Calculated properties

DFT (r2SCAN) gives Fe2RbS3 in #63 an elastic constant (C44) of 7.3 GPa, an elastic constant (C55) of 16.6 GPa and an elastic constant (C66) of 8.7 GPa.